First-principles data

- FeCo2Ni9 in P4/mmm, at 2 GPa: optPBE-vdW density of states within about 0.4 eV of the Fermi energy 1.292 states/eV per atom, spin polarization near the Fermi level -70.93 %, highest spin moment of any atom 2.797 Bohr magnetons
- Ru4Si3Ge in R3, no. 146, uniaxial [1-100] strain of +1.2%: PBEsol+SOC (remark: doubtful: the gap is so narrow that the bands may be crossed or inverted) computed VBM–CBM gap 0.1 eV
- CuAuPd6 in P4/mmm, no. 123, uniaxial [001] strain of +1.2%: MACE-MPA-0 (machine-learned potential) E_strained − E_unstrained 0.512 meV/atom, uniaxial stress (tension positive) 0.915 GPa
- FeMgCl6 in R-3, no. 148: DFT (r2SCAN) (remark: doubtful: the average over energy may be far from the value at the Fermi level itself, and can even change the other way) density of states within about 0.2 eV of the Fermi energy 0.712 states/eV per atom, spin polarization near the Fermi level 78.81 %
- K2Se5 in C2/m, at 2 GPa: DFT (PBEsol) (remark: doubtful: the gap is so narrow that the bands may be inverted) mh* (harmonic average over directions) 0.340 mₑ
- YHBrI in P-3m1, no. 164: evGW0@r2SCAN computed Eg (direct) 5.186 eV
- Ga2InSb3N6 in Amm2, no. 38, in the InGa2Al3N6 lattice: DFT (r2SCAN) density of states within about 0.4 eV of the Fermi energy 0.200 states/eV per atom
- α-tetrathiafulvalene (C6H4S4) in P21/c, at 6 GPa: r2SCAN+D3(BJ) computed Eg (direct) 0.870 eV
- InNb6Ti in Amm2, no. 38: DFT (PBEsol) V/N 18 Å3/atom
- Nb2Cu2O7 in C2/m, no. 12: hybrid DFT (HSE06) V/N 14 Å3/atom
- CoMoTi in P3m1, no. 156: mBEEF computed VBM–CBM gap 0.0 eV
- Al2STe2 in Imm2, no. 44: OFR2 (remark: doubtful) electron effective mass m* 0.40 mₑ
- Pd12Cr in Im-3, no. 204: PBEsol+SOC (remark: not the ground state) computed VBM–CBM gap 0.0 eV
- Al2Ag3Y in Cmmm, no. 65: DFT (PBEsol) V/N 19 Å3/atom
- In4CdMgSe8 in R3m, no. 160: DFT (r2SCAN) enthalpy of formation -0.8 eV per atom
- ilmenite-type SnCaO3, applied [1-100]–[11-20] shear of +0.75%: DFT (r2SCAN) median optical excitation energy 9.594 eV, E_strained − E_unstrained 0.151 meV/atom, shear stress 0.474 GPa